DFT (PBE) predicts that ordered CoSi$_{0.25}$Ge$_{0.75}$ [R3] (biaxial ε$_{∥}$ = +2%, (0001) plane) has an a of 6.633 Å, a c-axis length of 7.794 Å, a mass density of 8.081 g cm⁻³, an average nearest-neighbor distance of 2.348 Å, a shortest Ge nearest-neighbour distance of 2.399 Å and a maximum distance from Ge to its first-shell neighbors of 2.933 Å.
DFT (PBEsol) predicts that the Hf-V-Mo compound HfVMo$_{2}$ [P2/m] has an a of 2.851 Å, a lattice parameter b of 4.308 Å, a c-axis length of 5.244 Å, a mass density of 11.02 g cm⁻³, an average nearest-neighbor distance of 2.658 Å and an angle β between the conventional lattice vectors a and c of 99.61 deg.
In the lab, SrRuO3 (orthorhombic, Pnma) shows a density of 6.484 g/cm³. DFT (r2SCAN) gives strontium ruthenium oxide (SrRuO$_{3}$) [I4/mcm] an a of 5.523 Å, a c-axis length of 7.992 Å, a mass density of 6.449 g cm⁻³, an average nearest-neighbor distance of 2.102 Å, a shortest Ru nearest-neighbour distance of 1.983 Å and a maximum distance from Ru to its first-shell neighbors of 1.998 Å.
DFT (PBEsol) predicts that NbWO5 [Amm2] (-2.4% biaxial strain in the (001) plane) has an a of 3.734 Å, a lattice parameter b of 3.716 Å, a c-axis length of 13.21 Å, a mass density of 6.467 g cm⁻³, an average nearest-neighbor distance of 1.890 Å and a shortest Nb nearest-neighbour distance of 1.867 Å.
DFT (PBEsol) gives hafnium titanium niobium nitride (HfTi$_{2}$NbN$_{4}$) [P2/m] (pressurized to 4 GPa) an a of 5.273 Å, a lattice parameter b of 3.042 Å, a c-axis length of 5.286 Å, a mass density of 8.783 g cm⁻³, an average nearest-neighbor distance of 2.134 Å and a shortest Ti nearest-neighbour distance of 2.114 Å.
DFT (PBEsol) gives Ga$_{4}$NPAs$_{2}$ [I$\bar{4}$] (biaxial ε$_{∥}$ = +1%, (001) plane) an a of 5.384 Å, a c-axis length of 10.36 Å, a mass density of 5.239 g cm⁻³, an average nearest-neighbor distance of 2.159 Å, a shortest P nearest-neighbour distance of 2.348 Å and a maximum distance from P to its first-shell neighbors of 2.348 Å.
DFT (PBEsol) gives SrCaBi [I4/mmm] an a of 4.918 Å, a c-axis length of 17.32 Å, a mass density of 5.341 g cm⁻³ and an average nearest-neighbor distance of 3.254 Å.
DFT (PBEsol) gives Zr$_{5}$CN$_{4}$ [R$\bar{3}$m] an a of 3.242 Å, a c-axis length of 39.59 Å, a mass density of 7.247 g cm⁻³, an average nearest-neighbor distance of 2.281 Å, a shortest N nearest-neighbour distance of 2.275 Å and a maximum distance from N to its first-shell neighbors of 2.320 Å.